Li5In4 (No. 164) was studied in DFT (PBEsol), where its density of states within about 0.2 eV of the Fermi level equals 0.165 states/eV per atom.